Calculated properties

Within HSE06 ΔSCF on r2SCAN+rVV10 geometries, a surface Hf atom (bonded to 6 O, and to F of the adsorbate; 3.3 Å below the adsorbate-free surface's top heavy atom) beside intact adsorbed CH2F2 on a-HfO2 (6.7 OH/nm²) (coverage 0.84 per nm²) (remark: its lab check passed, but had no case like this; one small patch, and a learned potential made the glass; its calibration, in a metal, may not carry over; less sure for a transition metal in a compound) is found to have a core-level Hf 4f7/2 binding energy (from the vacuum level of the adsorbate-free surface, calibrated to one measured line) of 20.86 eV.